DFT results

bare Mo(110) versus amorphous Si3N4 with 4.3 NH2 and 4.3 NH per nm², initial uptake of Mo(C6H6)2 after the inhibitor aniline (100 Pa; a full layer wherever it stays), precursor at 10 Pa; transition-state theory on r2SCAN+rVV10 (no better than guessing on published processes) (remark: this method missed its lab check on sticking probabilities; first steps on ideal surfaces, not a film's selectivity; one patch of a glass that a learned potential made; the limits are for a further step that takes 1 s or no time; the slab has a lower form; this approach missed its lab check on selectivity; uptake on Mo(110) is rough; uptake on Si3N4 may be too low); lower bound on the orders of magnitude by which uptake is faster on Mo(110) than on Si₃N₄ at 150 °C: -2.8; lower bound on the orders of magnitude by which uptake is faster on Mo(110) than on Si₃N₄ at 250 °C: -2.2; lower bound on the orders of magnitude by which uptake is faster on Mo(110) than on Si₃N₄ at 350 °C: -1.8; upper bound for the uptake rate on Mo(110) relative to that on Si₃N₄, as log10, at 150 °C: 0.9; upper bound for the uptake rate on Mo(110) relative to that on Si₃N₄, as log10, at 250 °C: 0.6; upper bound for the uptake rate on Mo(110) relative to that on Si₃N₄, as log10, at 350 °C: 0.4